formula	space group	case	method	remark	result	observed
monoclinic NbNO2F6	C2/m, monoclinic	at 0.5 GPa	r2SCAN+D3(BJ)	-	mass per unit volume 3.263 g/cm^3; min. F–1NN distance 1.895 Å	-
MgZnAsH	R-3m	-	r2SCAN	-	mass per unit volume 4.472 g/cm^3; mean nearest-neighbor separation 2.094 Å; lattice constant a 4.044 Å; lattice constant c 26.05 Å; mean Mg-site bond distance (CN = 6) 2.597 Å	-
rhombohedral BaLa2SnO6 (barium lanthanum tin oxide)	R-3, rhombohedral	-	HSE06	-	mass per unit volume 6.204 g/cm^3; mean nearest-neighbor separation 2.200 Å; lattice constant a 6.272 Å; lattice constant c 14.85 Å; mean Ba-site bond distance (CN = 6) 2.645 Å	-
CaTlInPbCl6	R3	-	HSE06	-	mass per unit volume 3.951 g/cm^3; mean nearest-neighbor separation 2.864 Å; lattice constant a 7.673 Å; lattice constant c 19.27 Å; mean Cl-site bond distance (CN = 4) 3.044 Å	-
rhombohedral V2S3 (vanadium sulfide)	R-3c, rhombohedral	-	PBEsol	-	mass per unit volume 4.362 g/cm^3; mean nearest-neighbor separation 2.309 Å; lattice constant a 5.594 Å; lattice constant c 16.70 Å; mean V-site bond distance (CN = 6) 2.337 Å	V2S3 (monoclinic): density 4.7 g/cm³
CsCl-type AlRu	-	-0.8% biaxial strain in the (110) plane	r2SCAN	-	mass per unit volume 8.101 g/cm^3; mean nearest-neighbor separation 2.562 Å; min. Ru–1NN distance 2.562 Å; distance from ruthenium to the furthest atom in its first coordination sphere 2.586 Å; out-of-plane strain ε⊥ for the (110) orientation 0.562 %	unstrained AlRu (CsCl type (B2), Pm-3m): density 7.87 g/cm³ (theoretical density)
monoclinic Co-Pt-Pd compound CoPt3Pd4	C2/m, monoclinic	-	r2SCAN	-	mass per unit volume 15.09 g/cm^3; mean nearest-neighbor separation 2.701 Å; lattice constant a 18.09 Å; unit-cell parameter b 2.756 Å; lattice constant c 4.739 Å; lattice parameter β (conventional cell) 94.79 degrees	-
tetragonal V-Ir-Fe compound VIr4Fe3	I4/mmm, tetragonal	-	r2SCAN	not the ground state; doubtful	mass per unit volume 15.18 g/cm^3; mean nearest-neighbor separation 2.620 Å; lattice constant a 3.940 Å; lattice constant c 13.92 Å; mean Fe-site bond distance (CN = 12) 2.680 Å	-
hexagonal Mo3SnS2Se6	P-6m2, hexagonal	-	r2SCAN+D3(BJ)	-	mass per unit volume 6.252 g/cm^3; mean nearest-neighbor separation 2.546 Å; lattice constant a 3.340 Å; lattice constant c 25.97 Å; mean Sn-site bond distance (CN = 6) 2.705 Å	-
cubic RuLaSrBaO6	F-43m, cubic	-	r2SCAN	not the ground state	mass per unit volume 6.003 g/cm^3; mean nearest-neighbor separation 2.197 Å; lattice constant a 8.530 Å; mean La-site bond distance (CN = 6) 2.321 Å	-
hexagonal Cr2InC (chromium indium carbide)	P6_3/mmc, hexagonal	-	PBEsol	-	mass per unit volume 7.816 g/cm^3; mean nearest-neighbor separation 2.184 Å; lattice constant a 2.955 Å; lattice constant c 12.96 Å; mean Cr-site bond distance (CN = 3) 1.967 Å	-
tetragonal Co-Ni compound Co2Ni3	I4/mmm, tetragonal	-	PBEsol	-	mass per unit volume 9.421 g/cm^3; lattice constant a 2.431 Å; mean Co-site bond distance (CN = 12) 2.443 Å	Co0.4Ni0.6 (alloy, Fm-3m): density 9 g/cm³ (film, electrodeposited)
tetragonal Nb-Co-Zn compound Nb5CoZn4	P4/mmm, tetragonal	-	r2SCAN	-	mass per unit volume 8.348 g/cm^3; mean nearest-neighbor separation 2.760 Å; lattice constant a 2.852 Å; lattice constant c 19.20 Å; mean first-shell distance ⟨R⟩ for the Nb site 2.865 Å	-
cubic BaSiBr6	Fm-3m, cubic	-	HSE06	-	mass per unit volume 3.080 g/cm^3; mean nearest-neighbor separation 2.493 Å; lattice constant a 11.16 Å; mean first-shell distance ⟨R⟩ for the Br site 2.394 Å	-
orthorhombic AuInS2 (gold indium sulfide)	Pna2_1, orthorhombic	-	r2SCAN	-	mass per unit volume 6.274 g/cm^3; mean nearest-neighbor separation 2.365 Å; lattice constant a 7.283 Å; unit-cell parameter b 8.239 Å; lattice constant c 6.632 Å; mean Au-site bond distance (CN = 4) 2.660 Å	-
Ag5Cu4Ge2Sb	P3m1	-	PBEsol	-	mass per unit volume 9.117 g/cm^3; mean nearest-neighbor separation 2.567 Å; lattice constant a 4.327 Å; lattice constant c 11.91 Å; mean first-shell distance ⟨R⟩ for the Ag site 2.909 Å	-
C12H12As2S2	P-1	at 3 GPa	HSE06+D3	-	mass per unit volume 2.191 g/cm^3; mean nearest-neighbor separation 1.229 Å; mean As-site bond distance (CN = 2) 1.841 Å	-
Ag5Si	P-62m	-	r2SCAN	-	mass per unit volume 9.331 g/cm^3; mean nearest-neighbor separation 2.838 Å; lattice constant a 4.995 Å; lattice constant c 4.673 Å; mean Ag-site bond distance (CN = 12) 2.879 Å	-
MgMn2HfO6	R3	-	r2SCAN	-	mass per unit volume 6.324 g/cm^3; mean nearest-neighbor separation 1.981 Å; lattice constant a 5.157 Å; lattice constant c 13.98 Å; mean Hf-site bond distance (CN = 6) 2.082 Å	-
triclinic Nb2AgO6 (niobium silver oxide)	P-1, triclinic	-	PBEsol	-	mass per unit volume 5.492 g/cm^3; mean nearest-neighbor separation 1.891 Å; lattice constant a 3.845 Å; unit-cell parameter b 5.276 Å; lattice constant c 6.671 Å; mean Nb-site bond distance (CN = 5) 1.964 Å	-
trigonal HfO2 (hafnium oxide)	P3_121, trigonal	-	PBEsol	-	mass per unit volume 4.822 g/cm^3; mean nearest-neighbor separation 1.932 Å; lattice constant a 6.116 Å; lattice constant c 6.713 Å; mean Hf-site bond distance (CN = 4) 1.932 Å	HfO2 (phase not stated): density 10.1 g/cm³
tetragonal Ba2RuPbS6 (barium ruthenium lead sulfide)	P4/mmm, tetragonal	-	r2SCAN	-	mass per unit volume 5.096 g/cm^3; mean nearest-neighbor separation 2.632 Å; lattice constant a 5.013 Å; lattice constant c 10.05 Å; mean Ru-site bond distance (CN = 2) 2.297 Å	-
orthorhombic Y3Li4Ge4 (yttrium lithium germanide)	Immm, orthorhombic	-	r2SCAN	-	mass per unit volume 4.716 g/cm^3; mean nearest-neighbor separation 2.683 Å; lattice constant a 4.304 Å; unit-cell parameter b 6.694 Å; lattice constant c 14.30 Å; mean Li-site bond distance (CN = 5) 2.586 Å	-
cubic Li-Mg-Ni-Pb compound LiMgNiPb	F-43m, cubic	-	PBEsol	-	mass per unit volume 7.653 g/cm^3; mean nearest-neighbor separation 2.756 Å; lattice constant a 6.365 Å; mean Ni-site bond distance (CN = 8) 2.756 Å	-
cubic W-Cr-Mn compound W2CrMn	Fm-3m, cubic	-	r2SCAN	-	mass per unit volume 14.68 g/cm^3; mean nearest-neighbor separation 2.593 Å; lattice constant a 5.988 Å; mean W-site bond distance (CN = 8) 2.593 Å	-
Ti5Li3	P4/mmm	-	PBEsol	-	mass per unit volume 3.102 g/cm^3; mean nearest-neighbor separation 2.693 Å; lattice constant a 2.693 Å; lattice constant c 19.20 Å; mean Li-site bond distance (CN = 12) 3.019 Å	-
hcp Fe	P6_3/mmc, hexagonal	-	PBEsol	-	mass per unit volume 9.472 g/cm^3; mean nearest-neighbor separation 2.376 Å; lattice constant a 2.428 Å; lattice constant c 3.836 Å; mean Fe-site bond distance (CN = 12) 2.402 Å	Fe (α, bcc, Im-3m): density 7.87 g/cm³ (298 K)
monoclinic Sr2CaCoS6 (strontium calcium cobalt sulfide)	P2_1/c, monoclinic	-	r2SCAN	-	mass per unit volume 3.498 g/cm^3; mean nearest-neighbor separation 2.471 Å; lattice constant a 5.687 Å; unit-cell parameter b 7.417 Å; lattice constant c 11.70 Å; lattice parameter β (conventional cell) 116.1 degrees	-
SrAlO3	Pm-3m	-	r2SCAN	-	mass per unit volume 4.933 g/cm^3; mean nearest-neighbor separation 2.056 Å; lattice constant a 3.797 Å; mean Al-site bond distance (CN = 6) 1.898 Å	-
AgAuIn2S4	P2221	-	PBEsol	-	mass per unit volume 5.802 g/cm^3; mean nearest-neighbor separation 2.476 Å; lattice constant a 5.760 Å; unit-cell parameter b 11.39 Å; lattice constant c 5.782 Å; mean In-site bond distance (CN = 4) 2.486 Å	-
orthorhombic Au-Al compound Au5Al	Pmmn, orthorhombic	-	r2SCAN	-	mass per unit volume 16.43 g/cm^3; mean nearest-neighbor separation 2.698 Å; lattice constant a 2.977 Å; unit-cell parameter b 10.30 Å; lattice constant c 6.672 Å; mean Au-site bond distance (CN = 12) 2.920 Å	-
orthorhombic Ag2PbS3 (silver lead sulfide)	Cmc2_1, orthorhombic	-	r2SCAN	-	mass per unit volume 5.649 g/cm^3; mean nearest-neighbor separation 2.518 Å; lattice constant a 12.51 Å; unit-cell parameter b 7.176 Å; lattice constant c 6.801 Å; mean Pb-site bond distance (CN = 4) 2.562 Å	-